Computed values

With r²SCAN, we obtain for cubic GeO₅Sr₃ (space group No. 215) an atomic volume of 16.6 A^3/atom.
Calculations on TiIrCoGe (space group I-4m2) (+2% uniaxial strain along [001]) with r²SCAN yield a calculated band gap E_g of 0.00 eV.
With PBEsol, we obtain for tetragonal SrRhSn intermetallic (space group No. 129) (+1% strain applied along the [110] axis) a wavenumber of the lowest-lying optical phonon at the Brillouin zone centre (negative if imaginary) of 77.27 cm⁻¹.
With r²SCAN, we obtain for trigonal aluminum indium gallium nitride Al₂In₃Ga₃N₈ (space group No. 156) a wavenumber of the lowest-lying optical phonon at the Brillouin zone centre (negative if imaginary) of 47.12 cm⁻¹, a Tr(κ_L)/3 at 300 K of 54.15 W m⁻¹ K⁻¹, a κ_L (⊥ c, 300 K) of 70.30 W m⁻¹ K⁻¹, a κ_L along the c axis at 300 K of 21.85 W m⁻¹ K⁻¹ and a κ_l,avg (300 K, no isotope scattering) of 56.71 W m⁻¹ K⁻¹.
Calculations on tetragonal BaMgPt₂Zn intermetallic (space group No. 119) with PBEsol yield a bulk modulus of 81 GPa.
Calculations on monoclinic tin cadmium sulfide Sn₅CdS₆ (space group No. 12) with HSE06 yield an average distance from the Sn site to its 6 nearest neighbors of 2.923 angstrom.
With rVV10, we obtain for ZrVS3Se (space group P3m1) a bulk modulus of 39 GPa.
Calculations on orthorhombic Ta₂NbV₂ intermetallic (space group No. 38) with PET-MAD-S 1.6 (machine-learned potential) yield a bulk modulus of 145 GPa.
Calculations on Zn6HfO8 (space group Fm-3m) with r²SCAN (remark: without LO-TO splitting) yield an ω_max(Γ) of 654 cm⁻¹.
With PET-OMat-S (machine-learned potential), we obtain for tetragonal BeP₄Si₂Zn (space group No. 82) an E_form of -0.35 eV per atom.
With r²SCAN, we obtain for tetragonal LaAu₂ZnGa intermetallic (space group No. 119) an atomic volume of 21.0 A^3/atom.
Calculations on MgZn4Se3Te2 (space group R3m) (+2% biaxial strain in the (0001) plane) with PBEsol (remark: without LO-TO splitting) yield an ω_max(Γ) of 301 cm⁻¹.